Simulation summary

With rev-vdW-DF2, we obtain for RhH(PF3)4* dissociation into RhH(PF3)3* and PF3* on Rh(111) with 5.7 preadsorbed CO per nm² (simulation cell of 1.57 nm² in the surface plane) a length of the breaking Rh-P bond in the transition state of 2.88 Å, a modulus of the imaginary harmonic frequency of the transition structure on a rigid slab of 43 1/cm, a net atomic Bader charges summed over the adsorbate in the transition state of -0.19 e and a ZPE difference between transition state and initial state of -0.01 eV.